Simulation summary

* molecule of O2 occupying an interstice in an amorphous oxide of In and Ga in the atomic ratio 2:1, located by a void, where at net charge 0 it sits as triplet molecular O2, one O free of metal bonds and the other forming a 2.62 Å In–O bond, electron chemical potential at the CBM, gaseous O2 as reference state: HISS (remark: a learned potential made the glass; not checked against measurements, and a related check on crystals missed; without dispersion; one site in one model) formation energy in charge state 0 1.95 eV, formation energy in charge state -1 0.72 eV, formation energy in charge state -2 -0.67 eV
* (O2)_i in amorphous In–Ga–Zn–O (In:Ga:Zn = 3:1:1), EF = E_CBM, with respect to O2(g), site bordering a void, geometry at charge 0: spin-triplet O2, both O atoms without metal bonds: DD-PBE0 (remark: a learned potential made the glass; not checked against measurements, and a related check on crystals missed; without dispersion; one site in one model) formation energy in charge state 0 0.88 eV, formation energy in charge state -1 0.73 eV, formation energy in charge state -2 0.22 eV
* cyclo[CCHCH(O)CHCHCH] adsorbed on Ir(111): rev-vdW-DF2 (remark: this method missed its lab check) ΔE_form with H2O, CH4 and H2 gases as the energy reference 6.07 eV
* chlorine-on-oxygen substitutional defect in InGaZnO4 (amorphous, 270 K/ps cooling), O site with d(O–Ga) = 1.87 Å, d(O–Zn) = 2.03, 2.05 Å and d(O–In) = 2.26 Å in the defect-free cell, εF at CBM, μ = ½E(Cl2) and ½E(O2): DD-PBE0 (remark: a learned potential made the glass; not checked against measurements; one site in one model; includes a lasting rearrangement of the glass) formation energy in charge state +1 2.23 eV, formation energy in charge state -1 2.02 eV
* Ru(cyclo[C(CH2CH2)CHCHCHCH])(EtCp) adsorbed on Ru(10-11): optB88-vdW//rev-vdW-DF2 (remark: the same calculation in rev-vdW-DF2 missed its lab check; some starts fell apart, so it may be short-lived) formation energy relative to Ru(s), CH4(g) and H2(g) 10.76 eV
* CHNH2 on Co/Si-terminated CoSi2(110): r²SCAN+rVV10//rev-vdW-DF2 (remark: the same calculation in rev-vdW-DF2 missed its lab check) ΔE_form with CH4, NH3 and H2 gases as the energy reference 0.78 eV
* N(CH3)2 adsorbed on Al/Ni-terminated NiAl(110) precovered with 6.4 O per nm², 0.94 nm² cell: rev-vdW-DF2 (remark: this method missed its lab check on clean surfaces; the search may have missed a lower arrangement of the layer) ΔE_form with CH4, NH3 and H2 gases as the energy reference 1.18 eV, adsorption energy relative to that on the clean surface (positive = destabilized) -0.29 eV
* CHCHCHCHCH adsorbed on Co(0001): optB88-vdW//rev-vdW-DF2 (remark: the same calculation in rev-vdW-DF2 missed its lab check) formation energy relative to CH4(g) and H2(g) 4.73 eV
* a Se vacancy near the interface of amorphous HfO2 on monolayer WSe2, 1.6 Å into the monolayer WSe2 from interface 1, at a site bonded to 3 W, Fermi level at the VBM of monolayer WSe2, against trigonal Se: HISS (remark: one site in one model; not checked against measurements) defect formation energy in charge state 0 3.35 eV, defect formation energy in charge state -1 4.39 eV, defect formation energy in charge state -2 6.12 eV
* an interstitial H2 molecule in amorphous Ga-Zn oxide (Ga:Zn = 1:5), mean over sites beside voids, Fermi level at the conduction band minimum, against H2 gas: HSE06 (remark: a learned potential made the glass; not checked against measurements) E_f(intact H2, q = 0) 0.17 eV
* SiOC(CH3)(CHC(CH3)(O))/Rh(111): RPBE//rev-vdW-DF2 (remark: the same calculation in rev-vdW-DF2 missed its lab check) E_f (vs. CH4(g), H2O(g), SiH4(g), H2(g)) 5.34 eV
* CCN adsorbed on the Si-terminated (112) surface of tetragonal MoSi2: rev-vdW-DF2 (remark: this method missed its lab check) ΔE_form with CH4, NH3 and H2 gases as the energy reference 3.55 eV
* N-doped amorphous In-Zn-O (one N_O, In:Zn = 5:1), on O site, pre-defect bond distances 2.07 Å to Zn and 2.16/2.19/2.33 Å to In, EC − EF = 0, w.r.t. ½N2 and ½O2: HSE06 (remark: a learned potential made the glass; not checked against measurements, and a related check on crystals missed; a single hole may be bound too weakly; one site in one model) formation energy in charge state 0 4.95 eV
* atomic Si adsorbed on Ni/Si-terminated NiSi(111): RPBE//rev-vdW-DF2 (remark: the same calculation in rev-vdW-DF2 missed its lab check) formation energy relative to SiH4(g) and H2(g) -0.48 eV
* an O vacancy near the interface of amorphous HfO2 on amorphous InGaZn4O7, 0.8 Å into the amorphous HfO2 from interface 2, at a site bonded to 3 Hf, Fermi level at the VBM of amorphous InGaZn4O7, against O2 molecules: r²SCAN (remark: one site in one model; the defect moves or rebonds away from this site; not converged with the cell's size; a lower structure may be missing; not checked against measurements) defect formation energy in charge state +2 -0.38 eV
* F interstitial in amorphous In-Ga-Zn-O (In:Ga:Zn = 2:1:2), fluoride site at q = -1, F–In bond lengths 2.13 and 2.32 Å, Fermi level at the CBM, referenced to ½F2: DD-PBE0 (remark: a learned potential made the glass; not checked against measurements; one site in one model) formation energy in charge state -1 -3.37 eV